First-principles data

We ran PET-OMat-S (machine-learned potential) on rhombohedral Cd3ZnSe2Te2 (R3m, #160) and found that its formation energy is -0.53 eV per atom.

When tetragonal MgHg2ZnTe4 (magnesium mercury zinc telluride) (P-4m2, #115) is calculated with PET-MAD-S 1.6+D3(BJ) (machine-learned potential), the formation energy is -0.49 eV per atom.

We ran MACE-MPA-0 (machine-learned potential) on trigonal LaBiO3 (lanthanum bismuth oxide) (P-3m1, #164) and found that its formation energy is -2.48 eV per atom.

We ran GGA-PBEsol on Mn2P (I4/mcm) and found that its formation energy is -0.38 eV per atom.

When Sc3Ti2N4 (R-3m) is calculated with N12, the formation energy is -1.53 eV per atom.

We ran SevenNet-l3i5 (machine-learned potential) on Cu2CdSnS4 (Aem2) and found that its formation energy is -0.36 eV per atom.

We ran PET-OMat-S (machine-learned potential) on trigonal Ni-Au-Cu-In compound NiAu2CuIn2 (P3m1, #156) and found that its formation energy is -0.04 eV per atom.

When rhombohedral In3B4N4P3 (R3m, #160) is calculated with r²SCAN+rVV10, the formation energy is 0.05 eV per atom.

We ran r2SCAN meta-GGA on tetragonal Hf-Co-In compound Hf2CoIn (P4/mmm, #123) and found that its formation energy is -0.27 eV per atom.

We ran PET-OMat-S (machine-learned potential) on orthorhombic Ge4S3Se (Pmm2, #25) (remark: doubtful: it includes the strain energy of another functional's geometry) and found that its formation energy is -0.19 eV per atom.

When MnTiF6 (Fm-3m) is calculated with SOGGA, the formation energy is -2.98 eV per atom.

When orthorhombic V-Fe-Ni compound V2Fe3Ni3 (Pmmm, #47) is calculated with GAM (remark: doubtful: it includes the strain energy of another functional's geometry), the formation energy is -0.03 eV per atom.

When rhombohedral MgCdCl2 (magnesium cadmium chloride) (R-3m, #166) is calculated with r²SCAN+rVV10, the formation energy is -1.45 eV per atom.

When tetragonal Be-Zr-Ir-Al compound BeZrIrAl (P-42m, #111) is calculated with GGA-PBEsol, the formation energy is -0.51 eV per atom.

We ran GGA-PBEsol on tetragonal Hf-Mn-Cu compound HfMn2Cu (P4/mmm, #123) and found that its formation energy is 0.14 eV per atom.

We ran SevenNet-0 (machine-learned potential) on tetragonal dicalcium magnesium disilicate (P-421m, #113) and found that its formation energy is -3.01 eV per atom. In the lab, Ca2MgSi2O7 (P-421m) shows a formation enthalpy of -3878.3 kJ/mol (akermanite, 298.15 K).